We ran binary-encounter-Bethe (BEB) theory on G0W0 levels//ωB97X-D3(BJ) on gaseous LuI2 (name: lutetium diiodide) (remark: not checked against measurements) and found that its electron-impact ionization rate coefficient (Maxwellian electrons, kT = 2 eV) is 1.2e-15 m³/s, its electron-impact ionization rate coefficient (Maxwellian electrons, kT = 3 eV) is 7.5e-15 m³/s, its electron-impact ionization rate coefficient (Maxwellian electrons, kT = 5 eV) is 3.8e-14 m³/s and its electron-impact ionization rate coefficient (Maxwellian electrons, kT = 10 eV) is 1.5e-13 m³/s.

When a single Ti atom adsorbed on the Ag(111) surface at a biaxial tensile strain of 3% is calculated with transition-state theory on RPBE with r2SCAN+rVV10's prefactor (remark: not checked against measurements; only a scale, as the barrier is under 3 kT), the rate per path of hopping in the easiest direction (25 °C) is 1.2e+12 s⁻¹, the rate per path of hopping in the easiest direction (100 °C) is 1.3e+12 s⁻¹, the rate per path of hopping in the easiest direction (250 °C) is 1.5e+12 s⁻¹ and the rate per path of hopping in the easiest direction (400 °C) is 1.6e+12 s⁻¹.